DFT results

Within r2SCAN+rVV10, HCl adsorbed on Si(111), with one F on each top Si atom (coverage 0.87 per nm², intact) (remark: an idealized termination) is found to have a deformation energy of the surface of 0.00 eV, a deformation energy of the adsorbate of 0.00 eV, an interaction energy of the deformed adsorbate and surface of -0.11 eV, a nonlocal dispersion term of the adsorption energy of -0.07 eV, a zero-point energy change on adsorption of 0.02 eV and a highest harmonic wavenumber of the adsorbate of 2957 cm-1.
Within PBEsol + Kubo-Greenwood, B atoms dispersed at random in the lattice interstices of Rh (Fm-3m) (5.8 per 100 lattice sites, atoms at rest, averaged over directions) (remark: not checked against measurements) is found to have a residual resistivity of 8.5 μΩ cm and a residual resistivity per defect concentration of 1.5 μΩ cm per % of sites.
The reaction O-H* + Mo(NMe2)4 → O-Mo(NMe2)3* + HNMe2 (Mo(NMe2)4 = tetrakis(dimethylamido)molybdenum) on amorphous SiO2 with 4.1 OH/nm² (1.45 nm² cell, gas at 10 Pa) was studied in transition-state theory on ωB97M-V//r2SCAN+rVV10 (remark: r2SCAN+rVV10 missed its lab check on sticking probabilities; a structure isn't fully relaxed; an upper limit; no saddle was found; one patch of a glass that a learned potential made; the slab has a lower form), where its log10 of the net rate per site in s⁻¹, ignoring competing reactions (150 °C) equals 4.2, its log10 of the net rate per site in s⁻¹, ignoring competing reactions (250 °C) equals 4.1, its log10 of the net rate per site in s⁻¹, ignoring competing reactions (350 °C) equals 4.1 and its log10 of the net rate per site in s⁻¹, ignoring competing reactions (450 °C) equals 4.1.
cyclo[CH(SiI2)CHCHCHCH]* → Cp* + SiI2* (* = adsorbed) on Si-terminated tetragonal MoSi2(112) was studied in optB88-vdW//rev-vdW-DF2 (remark: not checked against measurements; the surface itself rearranges; a pose with a barely broken bond is lower), where its reaction energy (each species adsorbed separately) equals 0.54 eV.